Computed values

With HSE06 ΔSCF on r2SCAN+rVV10 geometries, we obtain for an O atom (in C3H11HfO6Ti; bonded to C, Ti and Hf) of the adsorbed product of the step Hf-O-H* + Ti(OMe)4 → Hf-O-Ti(OMe)3* + MeOH (earlier: HfCl4 binds at O-H and loses Cl as HCl, then H2O replaces the grafted group's Cl with OH, releasing HCl (three times)) on OH-terminated α-cristobalite SiO2(101) bearing 4.9 single Si–OH groups per square nanometer (areal coverage of 0.61 per square nanometer) (remark: its lab check passed, but had no case like this; the product may have lower forms) a binding energy E_b of the oxygen 1s level with respect to the vacuum level of the surface without adsorbates (calibrated to one measured line) of 538.12 eV and a ΔBE(O 1s) vs. the substrate peak of 0.17 eV.